Computed values

Task: estimate the DFT-r2SCAN result for Ti on Hf's site next to interstitial H in HfO2 (space group Pca21) (charge -2, C1 symmetry, local vibrational mode: the highest of 3).
Answer: isotope shift of the harmonic wavenumber (D in place of the defect's H) -452.2 cm-1 and harmonic H/D wavenumber ratio (D in place of the defect's H) 1.401

Q: What does DFT-r2SCAN give for N on As's site next to Si on As's site in zinc-blende GaAs (space group F-43m) (charge -1, Cs symmetry, local vibrational mode: the 2nd highest of 6)?
A: The isotope shift of the harmonic wavenumber (¹⁵N in place of ¹⁴N at the defect's N) is -14.3 cm-1.

Q: What does DFT-r2SCAN give for Be on Ga's site next to Si on Ga's site in wurtzite GaN (space group P63mc) (charge 0, Cs symmetry, local vibrational mode: the 4th highest of 9, in a phonon gap) (remark: its lab check passed, but had no case like this)?
A: The isotope shift of the harmonic wavenumber (³⁰Si in place of ²⁸Si at the defect's Si) is -0.9 cm-1.

Task: estimate the DFT-r2SCAN result for Hf on the Y site neighboring Al on the Y site (Hf_Y–Al_Y) in bixbyite Y2O3 (charge -1, C1 symmetry, local vibrational mode: the highest of 2 found about its light atoms, mainly a stretch of O-Al) (remark: its lab check passed, but had no case like this).
Answer: isotope shift of the harmonic wavenumber (¹⁸O in place of ¹⁶O at an O 1.76 Å from the defect's Al) -23.8 cm-1

Task: estimate the DFT-r2SCAN result for a Si antisite on the C site neighboring a C antisite on the Si site (Si_C–C_Si) in 4H-SiC (space group No. 186) (4H polytype, charge +1, Cs symmetry, local vibrational mode: the 2nd highest of 5, mostly of atoms other than the defect's C and Si, in a phonon gap) (remark: its lab check passed, but had no case like this; less sure, as it changed much in a smaller cell).
Answer: isotope shift of the harmonic wavenumber (¹³C in place of ¹²C at the defect's C) -1.7 cm-1 and isotope shift of the harmonic wavenumber (¹³C in place of ¹²C at a C 1.65 Å from the defect's C) -15.1 cm-1

Task: estimate the DFT-r2SCAN result for B on C's site next to Mg on C's site in C (space group Fd-3m) (charge 0, Cs but nearly C3v symmetry, local vibrational mode: the highest of 2, mainly a stretch of C-B).
Answer: isotope shift of the harmonic wavenumber (¹⁰B in place of ¹¹B at the defect's B) 23.8 cm-1 and isotope shift of the harmonic wavenumber (¹³C in place of ¹²C at a C 1.51 Å from the defect's B) -14.7 cm-1

Task: estimate the DFT-r2SCAN result for Mg on Al's site next to interstitial H in θ-Al2O3 (space group C2/m) (charge 0, C1 symmetry, local vibrational mode: the highest of 2, mainly a stretch of O-H) (remark: rough, as the stretch pulls hard on its neighbours).
Answer: isotope shift of the harmonic wavenumber (D in place of the defect's H) -896.7 cm-1, harmonic H/D wavenumber ratio (D in place of the defect's H) 1.374 and isotope shift of the harmonic wavenumber (¹⁸O in place of ¹⁶O at an O 0.99 Å from the defect's H) -10.6 cm-1

Q: What does DFT-r2SCAN give for N on the Se site neighboring N on the Se site (N_Se–N_Se) in 2H-WSe2 (2H polytype, at the measured lattice, charge 0, Cs symmetry, local vibrational mode: the 4th highest of 8, shared by the defect's N and N)?
A: The isotope shift of the harmonic wavenumber (¹⁵N in place of ¹⁴N at both of the defect's N) is -18.1 cm-1.

Q: What does DFT-r2SCAN give for La on Hf's site next to N on O's site in HfZrO4 (space group Pc) (polar orthorhombic phase, Hf and Zr in alternate (001) planes, charge +2, at a 4-fold site of O, C1 symmetry, local vibrational mode: the 2nd highest of 2) (remark: its lab check passed, but had no case like this; may lie within the host's longitudinal optical band)?
A: The isotope shift of the harmonic wavenumber (¹⁵N in place of ¹⁴N at the defect's N) is -3.5 cm-1 and the isotope shift of the harmonic wavenumber (¹⁸O in place of ¹⁶O at a nearby O) is -3.5 cm-1.

Task: estimate the DFT-r2SCAN result for O on the P site neighboring O on the P site (O_P–O_P) in GaP (charge -2, C1 symmetry, local vibrational mode: the highest of 5, mainly a stretch of Ga-O) (remark: the cell may be too small).
Answer: isotope shift of the harmonic wavenumber (¹⁸O in place of ¹⁶O at both of the defect's O) -31.1 cm-1

Q: What does DFT-r2SCAN give for C on As's site next to interstitial H in zinc-blende AlAs (space group F-43m) (charge 0, C3v symmetry, local vibrational mode: the 3rd highest of 9, a bend or wag of H across its bond to C, 2-fold degenerate)?
A: The isotope shift of the harmonic wavenumber (D in place of the defect's H) is -115.2 cm-1, the harmonic H/D wavenumber ratio (D in place of the defect's H) is 1.257 and the isotope shift of the harmonic wavenumber (¹³C in place of ¹²C at the defect's C) is -5.3 cm-1.

Task: estimate the DFT-r2SCAN result for H in an interstitial position neighboring Mo on the W site (H_i–Mo_W) in 2H-WS2 (2H polytype, at the measured lattice, charge +1, Cs symmetry, local vibrational mode: the 3rd highest of 5).
Answer: isotope shift of the harmonic wavenumber (D in place of the defect's H) -202.6 cm-1 and harmonic H/D wavenumber ratio (D in place of the defect's H) 1.373